r²SCAN predicts that Ti10Hg2PbB16 (P3m1, No. 156) has a surface energy weighted by Wulff facet area fractions of 1.21 J/m2, a surface area fraction of the dominant form on the equilibrium crystal shape of 71 %, a flatness of the crystal's equilibrium form of 5.2 and an elongation ratio of the Wulff shape of 1.